DFT results

1. Ca2GaF7 in Pnma: r²SCAN crystallographic density Dx 3.53 g/cm³
2. HfRhPdIn in No. 216: r²SCAN average Hf Bader charge 1.75 e, average Rh Bader charge -1.20 e, average Pd Bader charge -0.94 e, average In Bader charge 0.39 e
3. Ag2F3 in C2/c: r²SCAN conduction-band effective mass 2.30 mₑ
4. Sr3GeSe4 in No. 25: r2SCAN+rVV10 conduction-band effective mass 0.60 mₑ
5. Ni3ZnGa3 in No. 166: r²SCAN density of electronic states at εF 0.49 per eV per atom
6. Sc6InS3 in P21/m: r²SCAN Sc–S nearest-neighbor distance 2.49 angstrom, Sc–In nearest-neighbor distance 2.97 angstrom
7. K4CdZnGe2 in No. 12: r2SCAN shifted to the HSE06 gap RI (long-wavelength limit) 3.10, clamped-ion dielectric permittivity ε(∞) 9.64, 589 nm refractive index 4.59, Δn(λ → ∞) 0.654, Δn at 589 nm 1.326, optical absorption edge at 1 μm⁻¹ (direct transitions only) 0.94 eV
8. Zr3CoNiPdAl3 in No. 174: r²SCAN V/N 16.4 A^3/atom